Formula, Case, Functional, Remark, Result
clean ruthenium (0001) surface, "reaction Mo(C6H6)2 → C12H11Mo* + H* (by C-H scission), 10 Pa gas pressure, 1.01 nm² cell", transition-state theory on optB88-vdW//r²SCAN+rVV10, r2SCAN+rVV10 missed its lab check on sticking probabilities; crowded by its periodic images, log10 of the reverse rate constant in s⁻¹ (250 °C) 7.8
clean tungsten (110) surface, "reaction Ru(dmpd)2 → C14H21Ru* + H* (by C-H scission; Ru(dmpd)2 = bis(2,4-dimethylpentadienyl)ruthenium), 10 Pa gas pressure, 1.13 nm² cell", transition-state theory on r²SCAN+rVV10, this method missed its lab check on sticking probabilities; crowded by its periodic images, log10 of the reverse rate constant in s⁻¹ (250 °C) 2.2; log10 of the reaction probability per collision (250 °C) 0.0
clean TiN(100) surface, "reaction W(CO)6 → W(CO)5* + CO* at a full inhibitor layer of butanethiol (bound by BuSH → C4H9S* + ½ H2; 5.6 per nm²), less one molecule per cell,, 10 Pa gas pressure, 1.78 nm² cell", transition-state theory on r²SCAN+rVV10, not checked against measurements; an unconfirmed saddle; other bonds change too; the reference layer relaxed to a lower form; with estimated vibrations, log10 of the reverse rate constant in s⁻¹ (250 °C) -0.4
clean molybdenum (110) surface, "reaction [CH3O3S]* + MoCl5 → Cl* + [CH3O3S]MoCl4* at a full inhibitor layer of methanesulfonic acid (bound by MeSO3H → CH3SO3* + ½ H2; 5.9 per nm²), 10 Pa gas pressure, 1.54 nm² cell", transition-state theory on rev-vdW-DF2//r²SCAN+rVV10, "not checked against measurements; each molecule is taken to wait as the bound ion; from a constrained structure, not a true saddle; includes a rearrangement of the surface; the top may be a constrained point on the way into the layer; with estimated vibrations", log10 of the reverse rate constant in s⁻¹ (400 °C) 12.2
bare amorphous HfO2 substrate, "reaction HfCl4 → HfCl3* + Cl*, 10 Pa gas pressure, 1.19 nm² cell", transition-state theory on r²SCAN+rVV10, this method missed its lab check on sticking probabilities; an unconfirmed saddle; one patch of a glass that a learned potential made; other bonds change too; with estimated vibrations, log10 of the reverse rate constant in s⁻¹ (250 °C) 9.9